Computed values

1. aqueous-phase [Cd(NO3)(OH)(H2O)4], octahedral, singlet, ligand bound by 1 O; ligand, in any protonation state: nitrate: B3LYP-D4/C-PCM with 12 explicit outer waters (remark: a species may have a lower form) mean length of the bonds between Cd and ligand O 2.555 Å, mean bond length ⟨Cd–OH⟩ 2.173 Å, average Cd–OH₂ bond length 2.376 Å, total number of HBs donated to the outer solvating waters 8, number of H-bonds accepted by the solute from the outer waters 7
2. [Cd(HO2)(H2O)5]+ in aqueous media, octahedral, singlet, ligand bound by 1 O, protonated at O; ligand, in any protonation state: peroxide: B3LYP-D4/C-PCM with 12 explicit outer waters mean length of the bonds between Cd and ligand O 2.277 Å, average Cd–OH₂ bond length 2.368 Å, total number of HBs donated to the outer solvating waters 10, number of H-bonds accepted by the solute from the outer waters 4